Simulation summary

sellaite (magnesium difluoride), (110) facet, 13.1-Å-thick slab | PBE0 | ionisation energy 10.93 eV
orthorhombic FeNiB₂ (Pmn2₁) | r²SCAN (remark: doubtful: it includes the strain energy of another functional's geometry) | formation energy per atom -0.20 eV/atom
trigonal AuAg₅ (P-3m1), cadmium dopant on a silver site (Cd_{Ag}) (site 2 of 3), 1 out of 20 | GGA-PBE (remark: doubtful: it includes the strain energy of another functional's geometry) | energy of substitution -0.29 eV
ZrTaC2 (P4/mmm) | PET-MAD-S 1.6 (machine-learned potential) | formation energy per atom -0.88 eV/atom